Calculated properties

non-crystalline In-Ga oxide of metal composition In:Ga = 3:1, Ga atom (bonded to 4 O; to 5 O without the defect; 2.39 Å from the defect) at an O vacancy holding two H (charge +2; as one H on metal and a hydroxyl; the missing O was bonded to 2 In and 2 Ga; nearest metals Ga at 1.8 Å, In at 2.4 Å, Ga at 2.4 Å, In at 2.4 Å and Ga at 3.4 Å) by LAK on r²SCAN geometries (remark: such values missed their lab check; a learned potential made the glass) → ⁷¹Ga quadrupole coupling constant (C_Q) -18.5 MHz
parallel CdI2-type ZnBr2-on-HfSe2 bilayer, AbC AbC stacked, stacking notation starts at the bottom, capitals mark anions, common in-plane lattice imposed on the layers by optB86b-vdW (remark: not checked against measurements; sensitive to the choice of valence shells) → interlayer distance between facing atomic planes 3.148 Å